At the GGA-PBEsol level, Ba2PbSn2O7 [I4/mmm] (at 10 GPa) shows a theoretical VBM–CBM gap of 2.81 eV.
According to DFT-LDA, B1 CrC has a total magnetic moment per atom of 0.04 μB per atom.
At the r²SCAN level, cubic La$_{2}$Ni$_{2}$O$_{7}$ [Fd-3m] shows a mean atomic volume of 12.1 Å³/atom.
At the MACE-MPA-0 (machine-learned potential) level, tetragonal Fe$_{3}$GaAl$_{2}$ [P4/mmm] (remark: without LO-TO splitting) shows a top zone-centre optical mode of 299 1/cm.